Simulation summary

TaW2SnSe3S5 (P3m1) by rVV10 => density of states within about 0.4 eV of the Fermi level 0.327 states/eV per atom
trigonal Sn3Si3C4Ge2 (P3m1, No. 156) by DFT-LDA => density of states within about 0.4 eV of the Fermi level 0.139 states/eV per atom
orthorhombic PtSi (Pnma, No. 62) by DFT (PBE) => density of states within about 0.4 eV of the Fermi level 0.257 states/eV per atom
Ag3CuIn8 (C222) by DFT (PBE) => density of states within about 0.4 eV of the Fermi level 0.402 states/eV per atom
Bi2Se (P-3m1) by PBE+D3(BJ) => density of states within about 0.4 eV of the Fermi level 0.420 states/eV per atom
monoclinic Ti3Ta4C7 (Cm, No. 8) by DFT (PBE) => density of states within about 0.4 eV of the Fermi level 0.293 states/eV per atom
orthorhombic RbC8 (Fddd, No. 70), pressure: 16 GPa by DFT (r2SCAN) (remark: doubtful) => density of states within about 0.4 eV of the Fermi level 0.155 states/eV per atom
trigonal MoWTa2Se8 (P3m1, No. 156), ε_biax = -3% in the (0001) plane by r2SCAN+rVV10 => density of states within about 0.4 eV of the Fermi level 0.361 states/eV per atom
trigonal Bi3Ni4Sb (P-3m1, No. 164), P-3m1-ordered, unlike-pair fraction 25% by DFT (r2SCAN) => density of states within about 0.4 eV of the Fermi level 0.570 states/eV per atom
trigonal MoZr3Ta2C6 (P3m1, No. 156) by DFT (PBEsol) => density of states within about 0.4 eV of the Fermi level 0.306 states/eV per atom
monoclinic NbVAs2Cl2 (P2/m, No. 10) by DFT (r2SCAN) => density of states within about 0.4 eV of the Fermi level 0.336 states/eV per atom, largest spin moment on one atom 1.888 μB
In3Li5O4 (C2/m) by DFT (PBE) => density of states within about 0.4 eV of the Fermi level 0.153 states/eV per atom
trigonal SnSi3C2Ge2 (P3m1, No. 156), ε_biax = -2% in the (0001) plane by GFN1-xTB (tight binding) => density of states within about 0.4 eV of the Fermi level 0.148 states/eV per atom, energy relative to the unstrained cell 8.199 meV/atom, mean in-plane stress, positive in tension -3.633 GPa
cubic SnSTe (F-43m, No. 216), in the unit cell of ReSTe by DFT (PBE) (remark: doubtful) => density of states within about 0.4 eV of the Fermi level 0.327 states/eV per atom
monoclinic MoW3Ge2Si6 (C2/m, No. 12) by DFT (PBE) => density of states within about 0.4 eV of the Fermi level 0.168 states/eV per atom
hexagonal AlTi2Hf2N3 (P63/mmc, No. 194), ε_biax = +2% in the (0001) plane by DFT (PBE) => density of states within about 0.4 eV of the Fermi level 0.323 states/eV per atom, energy relative to the unstrained cell 11.18 meV/atom, mean in-plane stress, positive in tension 6.983 GPa
monoclinic W2NbTaAs8 (Cm, No. 8), ε_biax = -1% in the (100) plane by DFT (PBEsol) => density of states within about 0.4 eV of the Fermi level 0.327 states/eV per atom, energy relative to the unstrained cell 3.417 meV/atom, mean in-plane stress, positive in tension -3.151 GPa
orthorhombic Pd8Ge3Si (Pmm2, No. 25) by DFT-LDA => density of states within about 0.4 eV of the Fermi level 0.459 states/eV per atom
orthorhombic Te3MoO12 (Pmm2, No. 25) by DFT-LDA => density of states within about 0.4 eV of the Fermi level 0.193 states/eV per atom
trigonal Pb3C2Ge (P3m1, No. 156) by DFT (PBEsol) => density of states within about 0.4 eV of the Fermi level 0.244 states/eV per atom
Co2WReO8 (P2) by PBE+U (remark: doubtful) => density of states within about 0.4 eV of the Fermi level 0.227 states/eV per atom, spin polarisation near the Fermi level -82.50 %, largest spin moment on one atom 2.605 μB
tetragonal RuZrSr2O6 (P4/mbm, No. 127), +1% uniaxial deformation along [110] by DFT-LDA => density of states within about 0.4 eV of the Fermi level 0.370 states/eV per atom, energy relative to the unstrained cell 0.817 meV/atom, uniaxial stress, positive in tension 2.205 GPa
trigonal WSiC2 (P3m1, No. 156), P3m1-ordered, unlike-pair fraction 12% by DFT (PBEsol) => density of states within about 0.4 eV of the Fermi level 0.336 states/eV per atom, energy relative to the P63mc order -112.5 meV/atom
hexagonal Ga3Hf5 (P63/mcm, No. 193), ε_biax = +2.4% in the (0001) plane by DFT (r2SCAN) => density of states within about 0.4 eV of the Fermi level 0.674 states/eV per atom, energy relative to the unstrained cell 19.92 meV/atom, mean in-plane stress, positive in tension 6.540 GPa